Calculated properties

HSE06 gives the (110) surface of InAl2As3 [Cmc21] (d_slab = 12.3 Å) an ionisation energy of 5.66 eV. r²SCAN+D3(BJ) predicts that a two-dimensional crystal of ScI3 [R-3] (2 layers thick) has an ionisation energy of 6.51 eV.